[PET-MAD-S 1.6 (machine-learned potential)] triclinic ordered BaAs1.25P1.75 (P1): ΔHf = -0.77 eV per atom
[MACE-MPA-0 (machine-learned potential)] trigonal Sr3Ti2ZrO9 (P-3m1): ΔHf = -3.31 eV per atom
[r2SCAN] cubic TaCoCuAl (F-43m): ΔHf = -0.26 eV per atom
[optB88-vdW] SrZnInGe2 (Imm2): ΔHf = -0.28 eV per atom
[MS-B86bl] BaSrLuAsO6 (F-43m): ΔHf = -2.49 eV per atom
[optB86b-vdW] orthorhombic VMnIrNi (Pmmm) (remark: doubtful: it includes the strain energy of another functional's geometry): ΔHf = -0.31 eV per atom
[LDA] rhombohedral MgTl2Se4 (R-3m) (remark: doubtful: it includes the strain energy of another functional's geometry): ΔHf = -0.44 eV per atom
[PBEsol] rhombohedral Ca2CdSO6 (R-3): ΔHf = -1.90 eV per atom
[LDA] tetragonal ZnGa3 (I4/mmm): ΔHf = 0.06 eV per atom
[LDA] InAlPAs (P3m1): ΔHf = -0.34 eV per atom
[LDA] tetragonal ordered Cd0.6Hg0.4S (I-4m2): ΔHf = -0.56 eV per atom
[PBEsol] AgAuZnGeTe4 (I-4): ΔHf = -0.10 eV per atom
[r2SCAN] Sr2ZrTiN4 (P4mm): ΔHf = -1.58 eV per atom
[r2SCAN] cubic Ti7Ge (Pm-3): ΔHf = -0.16 eV per atom
[HSE06] Mg2SnO4 (Imma): ΔHf = -2.26 eV per atom
[r2SCAN] monoclinic In2AlP2N (Cm): ΔHf = -0.43 eV per atom